HSE06 ΔSCF on r2SCAN+rVV10 geometries predicts that a surface Al atom (bonded to 5 O; 3.0 Å below the adsorbate-free surface's top heavy atom) beside reacted InMe3 (split into C2H6In (on O) and CH3 (on Al)) on bare amorphous Al2O3 (coverage 0.90 per nm²) (remark: its lab check passed, but had no case like this; one small patch, and a learned potential made the glass; its calibration, in a metal, may not carry over; other products may be lower) has an Al 2p3/2 binding energy (referenced to the vacuum level of the adsorbate-free surface, calibrated to one measured line) of 80.01 eV.

r2SCAN ΔSCF on r2SCAN+rVV10 geometries predicts that a surface Al atom (bonded to 3 N, and to S of the adsorbate; 1.8 Å below the adsorbate-free surface's top heavy atom) beside intact adsorbed EtSH on F/AlN(0001) at θ = 0.75 F per surface Al (at a coverage of 1.00/nm²) (remark: its lab check passed, but had no case like this; the slab has an unscreened polarization field; the slab's own field lowers the top's lines by roughly 0.55 eV against the substrate's; its calibration, in a metal, may not carry over; a bond of the surface opens) has an Al 2p3/2 binding energy (referenced to the vacuum level of the adsorbate-free surface, calibrated to one measured line) of 80.07 eV.